DFT results

| Formula | Symmetry | System | Method | Result |
|---|---|---|---|---|
| C-type Y2O3 | - | Si substitutional on Y next to an Al substitutional on Y, charge +1, C1 symmetry | HSE06 at r2SCAN's lattice | average distance between the defect Si atom and 4 neighboring O atoms 1.678 Å; average distance between the defect Al atom and 2 neighboring O atoms 1.845 Å |
| theta-Al2O3 | - | Si substitutional on Al next to a Mg substitutional on Al, charge 0, C1 symmetry | HSE06 at r2SCAN's lattice | average distance between the defect Si atom and 4 neighboring O atoms 1.641 Å |
| wurtzite ZnO | - | Si substitutional on Zn next to a Cu substitutional on Zn, charge +1, C1 symmetry | PBEsol at r2SCAN's lattice | average distance between the defect Si atom and 4 neighboring O atoms 1.671 Å |
| rutile GeO2 | P42/mnm | As on Ge's site next to Si on Ge's site, charge -1, C2v symmetry | HSE06 at r2SCAN's lattice | average distance between the defect Si atom and 4 neighboring O atoms 1.760 Å |